Simulation summary

r²SCAN predicts that an additional C atom in a-Ru₇₀Ta₃₀ (in one cell, at the highest saddle of the easiest endless path, with nearby atoms Ru 1.98, Ru 1.98, Ru 2.04, Ru 2.09, Ta 2.21, Ta 2.55 Å away) (remark: a learned potential made the glass; no mode is imaginary here, as the unstable one also moves the host) has a vibrational frequency of C in the fixed host (lowest of three modes) of 198 cm⁻¹, a vibrational frequency of C in the fixed host (middle of three modes) of 590 cm⁻¹ and a vibrational frequency of C in the fixed host (highest of three modes) of 658 cm⁻¹.